Computed values

Q: What does LAK on r2SCAN geometries give for a Zn atom (neighbours O at 1.91, 1.96, 1.96 and 2.19 Å; nearest metal Ga at 2.69 Å; 2.92 Å from the defect) at an O vacancy (charge +1; the missing O was bonded to 1 In, 1 Ga and 2 Zn; nearest metals Zn at 2.1 Å, Ga at 2.2 Å, In at 2.4 Å, Zn at 2.9 Å and Zn at 2.9 Å) in reduced-density amorphous InGaZnO₄ (ρ = 4.75 g cm⁻³) (remark: a learned potential made the glass; this form is never the stable one in HSE06)?
A: The s-projected atomic spin population (PAW sphere) is 0.004 electrons, the α minus β p-electron population in the atom's PAW sphere is 0.004 electrons and the local d spin magnetization in the PAW sphere is 0.003 electrons.

Q: What does LAK on r2SCAN geometries give for a Ga atom (neighbours O at 1.88, 1.89, 1.89 and 1.89 Å; nearest metal Ga at 2.99 Å; 1.97 Å from the defect) at an O vacancy (charge +1; the missing O was bonded to 3 Ga; nearest metals Ga at 1.8 Å, Ga at 2.0 Å, Ga at 2.3 Å, Ga at 3.2 Å and Ga at 3.7 Å) in a-Ga-Zn-O (cation ratio Ga:Zn = 5:1) (remark: a learned potential made the glass; this form is never the stable one in HSE06)?
A: The s-projected atomic spin population (PAW sphere) is 0.011 electrons, the α minus β p-electron population in the atom's PAW sphere is 0.011 electrons and the local d spin magnetization in the PAW sphere is 0.007 electrons.

Q: What does r2SCAN give for a Ga atom (neighbours O at 1.90, 1.92, 1.95, 1.99 and 2.01 Å; nearest metal Ga at 2.83 Å; 4.2 Å from the defect) at interstitial H (charge 0; as H on metal; nearest metals Ga at 1.8 Å, Ga at 2.2 Å, Ga at 2.6 Å, Ga at 2.8 Å and Ga at 3.4 Å) in amorphous-phase Ga₂O₃ (remark: a learned potential made the glass; this form is never the stable one in HSE06)?
A: The s-projected atomic spin population (PAW sphere) is 0.001 electrons, the α minus β p-electron population in the atom's PAW sphere is 0.001 electrons and the local d spin magnetization in the PAW sphere is 0.001 electrons.